Computed values

aqueous cleavage of the Si-H bond of Si-H on the dimer of a nine-atom cage cut from Si(100) and capped with H (a cluster model of silicon) by water (helped by NH3), microsolvated by 3 extra waters, 1 mol/L etchant, associative route by r2SCAN-D4/SMD//B3LYP-D4 (remark: this method missed its lab check) -> activation free energy at 25 °C (largest rise from the reactants or any earlier minimum) 90.0 kJ/mol, log10 of the pseudo-first-order Eyring rate constant per bond in s⁻¹ at 25 °C and 1 mol/L etchant -3.0
the aqueous cleavage of the Si-O bond of Si(CH3)(OH)2-OH (a cluster model of a low-k organosilicate) by acid hydrolysis with H3O⁺, 3 further explicit waters, etchant at 1 mol/L, associative path by ωB97M-V/SMD//B3LYP-D4 (remark: this method missed its lab check; probably too high, as the hydronium must stay beside the bond) -> activation free energy at 25 °C (largest rise from the reactants or any earlier minimum) 76.5 kJ/mol, log10 of the pseudo-first-order Eyring rate constant per bond in s⁻¹ at 25 °C and 1 mol/L etchant -0.6, per-bond log_10(k_TST/L mol⁻¹ s⁻¹) at 25 °C in the dilute limit -0.6
Ta-O hydrolysis step in acidic wet etching of Ta2O5 (modeled by the TaO(OH)2-OTaO(OH)2 cluster) with aqueous H3O⁺, microsolvated by 2 additional H2O, c(etchant) = 1 mol/L, bond hydrolysis by PBE0-D3(BJ)/SMD//B3LYP-D4 (remark: this method missed its lab check; rough, as its top isn't a saddle; the metal has fewer neighbors than in many solids, so may react far more easily than its film; the metal may hold too few waters; ωB97M-V's barriers on metals are below measured ones; forms with a further bridge, which can be much lower, were left out) -> activation free energy at 25 °C (largest rise from the reactants or any earlier minimum) 48.4 kJ/mol, log10 of the pseudo-first-order Eyring rate constant per bond in s⁻¹ at 25 °C and 1 mol/L etchant 4.3
the aqueous cleavage of the Si-O bond of Si(NH2)(OH)2-OSiH3 (a cluster model of silicon oxynitride) by HF with HCl, 3 further explicit waters, etchant at 1 mol/L, its parts already together, an alternative to the lowest path found, associative path by PBE0-D3(BJ)/SMD//B3LYP-D4 (remark: this method missed its lab check; rough, as a constrained structure stands in for a saddle) -> activation free energy at 25 °C (largest rise from the reactants or any earlier minimum) 41.6 kJ/mol
HF attack on a Si(OH)2F-OSiH3 cluster representing SiO2 with Si–O bond rupture in aqueous medium, 1 explicit waters added, 1 mol/L etchant, associative (A) path, not the lowest-lying path found by ωB97M-V/C-PCM//B3LYP-D4 (remark: this method missed its lab check; a structure keeps a stray imaginary mode) -> activation free energy at 25 °C (largest rise from the reactants or any earlier minimum) 75.1 kJ/mol
SiF2-Si bond along an edge of a ten-atom silicon cage with H caps, as on Si(100), under aqueous peracetic acid/HF oxidation, 3 additional explicit water molecules, 1 M preassociated etchant, stepwise oxidation by ωB97M-V/SMD//B3LYP-D4 (remark: this method missed its lab check) -> activation free energy at 25 °C (largest rise from the reactants or any earlier minimum) 57.8 kJ/mol, base-10 logarithm of the per-bond Eyring rate in s⁻¹ at 25 °C and a pre-associated etchant concentration of 1 mol L⁻¹ 2.7
Zr–O bond cleavage in Zr(OH)3-OZr(OH)3 (ZrO2 cluster model) by two HF molecules in aqueous solution, pathway via initial coordination of the entering group to the metal, an alternative to the lowest one located, 3 additional explicit waters, preassembled etchant at 1 mol/L by r2SCAN-D4/SMD//B3LYP-D4 (remark: this method missed its lab check; the metal has fewer neighbors than in many solids, so may react far more easily than its film; the metal may hold too few waters; ωB97M-V's barriers on metals are below measured ones; forms with a further bridge, which can be much lower, were left out) -> activation free energy at 25 °C (largest rise from the reactants or any earlier minimum) 45.8 kJ/mol
the aqueous cleavage of the Hf-O bond of Hf(OH)3-OHf(OH)3 (a cluster model of HfO2) by acid hydrolysis with H3O⁺, 6 further explicit waters, etchant at 1 mol/L, hydrolysis by ωB97M-V/SMD//B3LYP-D4 (remark: this method missed its lab check; the metal has fewer neighbors than in many solids, so may react far more easily than its film; the metal may hold too few waters; ωB97M-V's barriers on metals are below measured ones; forms with a further bridge, which can be much lower, were left out) -> activation free energy at 25 °C (largest rise from the reactants or any earlier minimum) 62.3 kJ/mol, log10 of the pseudo-first-order Eyring rate constant per bond in s⁻¹ at 25 °C and 1 mol/L etchant 1.9
Si–Si oxidation by HO2⁻(aq) in silicon modeled as the SiHF2-SiH3 cluster, 3 further explicit waters, etchant at 1 mol/L, a second alternative to the lowest path found, multistep oxidation by LC-ωPBE-D3(BJ)/SMD//B3LYP-D4 (remark: this method missed its lab check; rough, as a constrained structure stands in for a saddle) -> activation free energy at 25 °C (largest rise from the reactants or any earlier minimum) 52.2 kJ/mol
aqueous oxidation of the Si-Si bond of SiH2(NH2)-SiH3 (a cluster model of silicon-rich nitride) by H2O2, microsolvated by 3 additional H2O, etchant at 1 M, multistep oxidative route, not the lowest identified by ωB97M-V/SMD//B3LYP-D4 (remark: this method missed its lab check; rough, as a constrained structure stands in for a saddle; probably too high, as this functional overestimates saddles with a long O-O bond) -> activation free energy at 25 °C (largest rise from the reactants or any earlier minimum) 72.2 kJ/mol
the aqueous cleavage of the Si-N bond of Si(OSiH3)2(NH2)-NHSiH3 (a cluster model of silicon oxynitride) by HO2⁻ (keeping its O-O bond), 3 further explicit waters, etchant at 1 mol/L, associative path by ωB97M-V/C-PCM//B3LYP-D4 (remark: this method missed its lab check; probably overstates the barrier, as another protonated group would leave first; ωB97M-V's Si-N barriers are far below those from measured etch rates) -> free energy of activation ΔG_act (25 °C, max. rise from reactants or any prior minimum, even off-path) 41.1 kJ/mol, log10 of the pseudo-first-order Eyring rate constant per bond in s⁻¹ at 25 °C and 1 mol/L etchant 5.6
the aqueous cleavage of the Ge-Ge bond of GeH(GeH3)2-GeH3 (a cluster model of germanium) by acid hydrolysis with H3O⁺, 3 further explicit waters, etchant at 1 mol/L, an alternative to the lowest path found, direct path with no adduct by ωB97M-V/SMD//B3LYP-D4 (remark: this method missed its lab check; ωB97M-V's barriers for Ge and SiGe are far above those from measured etch rates) -> activation free energy at 25 °C (largest rise from the reactants or any earlier minimum) 196.0 kJ/mol
aqueous Si–Si bond cleavage in SiH(OH)2-SiH3 (a cluster model of silicon) by H2O with the assistance of NH3, microsolvated by 3 extra waters, 1 mol/L etchant, associative route by r2SCAN-D4/SMD//B3LYP-D4 (remark: this method missed its lab check) -> activation free energy at 25 °C (largest rise from the reactants or any earlier minimum) 45.2 kJ/mol, log10 of the pseudo-first-order Eyring rate constant per bond in s⁻¹ at 25 °C and 1 mol/L etchant 4.9
HF-mediated Ge–O cleavage of Ge(OH)3-OSiH3 in water (cluster model for the oxide of SiGe), 1 M etchant, no further explicit water, associative path by ωB97M-V/SMD//B3LYP-D4 (remark: this method missed its lab check) -> activation free energy at 25 °C (largest rise from the reactants or any earlier minimum) 82.1 kJ/mol, log10 of the pseudo-first-order Eyring rate constant per bond in s⁻¹ at 25 °C and 1 mol/L etchant -1.6, per-bond log_10(k_TST/L mol⁻¹ s⁻¹) at 25 °C in the dilute limit 0.5
the aqueous oxidation of the Si-Sb bond of Si(OH)3-SbH2 (a cluster model of antimony-doped silicon) by peracetic acid, 3 further explicit waters, etchant at 1 mol/L, an alternative to the lowest path found, multistep oxidation by r2SCAN-D4/SMD//B3LYP-D4 (remark: this method missed its lab check) -> activation free energy at 25 °C (largest rise from the reactants or any earlier minimum) 59.0 kJ/mol
reaction in which HF cleaves the Ti–N bond of TiF3-NH2, a model fragment of an oxidised titanium nitride surface, in an aqueous medium, pathway with the entering group first bound to the metal, at 1 M etchant with 3 more explicit waters by r2SCAN-D4/SMD//B3LYP-D4 (remark: this method missed its lab check; the metal has fewer neighbors than in many solids, so may react far more easily than its film; the metal may hold too few waters; ωB97M-V's barriers on metals are below measured ones) -> activation free energy at 25 °C (largest rise from the reactants or any earlier minimum) 60.2 kJ/mol, log10 of the pseudo-first-order Eyring rate constant per bond in s⁻¹ at 25 °C and 1 mol/L etchant 2.3
attack of aqueous F⁻, accompanied by NH4⁺, on SiCN (modeled by the Si(CH3)(NH2)2-NHSiH3 cluster) with rupture of the Si–N bond, extra explicit H2O: 3, etchant: 1 mol/L, preassociated, mechanism: associative by LC-ωPBE-D3(BJ)/SMD//B3LYP-D4 (remark: this method missed its lab check; probably overstates the barrier, as another protonated group would leave first; ωB97M-V's Si-N barriers are far below those from measured etch rates) -> activation free energy at 25 °C (largest rise from the reactants or any earlier minimum) 62.9 kJ/mol, base-10 logarithm of the per-bond Eyring rate in s⁻¹ at 25 °C and a pre-associated etchant concentration of 1 mol L⁻¹ 1.8
the aqueous cleavage of the Cd-Te bond of Cd(OH)(H2O)2-TeH (a cluster model of CdTe) by HF, 3 further explicit waters, etchant at 1 mol/L, a path on which the metal first binds the new group by LC-ωPBE-D3(BJ)/SMD//B3LYP-D4 (remark: this method missed its lab check; the metal has fewer neighbors than in many solids, so may react far more easily than its film; the metal may hold too few waters; ωB97M-V's barriers on metals are below measured ones) -> activation free energy at 25 °C (largest rise from the reactants or any earlier minimum) 67.5 kJ/mol, log10 of the pseudo-first-order Eyring rate constant per bond in s⁻¹ at 25 °C and 1 mol/L etchant 1.0
splitting of the Si–N linkage of Si(NH2)(OH)2-NH2 (a molecular model of silicon nitride) by a pair of HF molecules in aqueous media, extra explicit H2O: 3, etchant: 1 mol/L, preassociated, mechanism: associative by ωB97M-V/SMD//B3LYP-D4 (remark: this method missed its lab check; ωB97M-V's Si-N barriers are far below those from measured etch rates) -> activation free energy at 25 °C (largest rise from the reactants or any earlier minimum) 39.8 kJ/mol, base-10 logarithm of the per-bond Eyring rate in s⁻¹ at 25 °C and a pre-associated etchant concentration of 1 mol L⁻¹ 5.8
splitting of the silicon–chlorine bond of Si(SiH3)3–Cl (a cluster mimicking silicon etched with a halogen) by OH⁻ in water, microsolvated by 4 extra waters, 1 mol/L etchant, associative route by r2SCAN-D4/SMD//B3LYP-D4 (remark: this method missed its lab check; rough, as its top isn't a saddle) -> activation free energy at 25 °C (largest rise from the reactants or any earlier minimum) 31.1 kJ/mol, log10 of the pseudo-first-order Eyring rate constant per bond in s⁻¹ at 25 °C and 1 mol/L etchant 7.4
HF attack on a SiF3-OSi(OH)3 cluster representing SiO2 with Si–O bond rupture in aqueous medium, 1 M etchant, no further explicit water, associative path by r2SCAN-D4/SMD//B3LYP-D4 (remark: this method missed its lab check) -> activation free energy at 25 °C (largest rise from the reactants or any earlier minimum) 91.7 kJ/mol, log10 of the pseudo-first-order Eyring rate constant per bond in s⁻¹ at 25 °C and 1 mol/L etchant -3.3
Ge-O bond breaking by F⁻(aq) in GeO2 modeled as a Ge(OH)3-OGe(OH)3 cluster, 1 further explicit water, etchant at 1 mol/L, associative path by PBE0-D3(BJ)/SMD//B3LYP-D4 (remark: this method missed its lab check; with so few waters the barrier may be far off) -> activation free energy at 25 °C (largest rise from the reactants or any earlier minimum) 54.2 kJ/mol, log10 of the pseudo-first-order Eyring rate constant per bond in s⁻¹ at 25 °C and 1 mol/L etchant 3.3
Ge-Ge bond breaking by HF in aqueous germanium etching (cluster model Ge(GeH3)(OH)2-GeH3), microsolvated by 6 extra waters, 1 mol/L etchant, associative route by r2SCAN-D4/SMD//B3LYP-D4 (remark: this method missed its lab check; ωB97M-V's barriers for Ge and SiGe are far above those from measured etch rates) -> activation free energy at 25 °C (largest rise from the reactants or any earlier minimum) 118.2 kJ/mol, log10 of the pseudo-first-order Eyring rate constant per bond in s⁻¹ at 25 °C and 1 mol/L etchant -7.9
oxidation of the Ge–Si bond in the SiGe cluster model GeH2(SiH3)-SiH3 by H2O2 in aqueous solution, multistep oxidation in 1 M etchant with 2 extra explicit solvent waters by ωB97M-V/C-PCM//B3LYP-D4 (remark: this method missed its lab check; ωB97M-V's barriers for Ge and SiGe are far above those from measured etch rates) -> activation free energy at 25 °C (largest rise from the reactants or any earlier minimum) 147.9 kJ/mol, log10 of the pseudo-first-order Eyring rate constant per bond in s⁻¹ at 25 °C and 1 mol/L etchant -13.1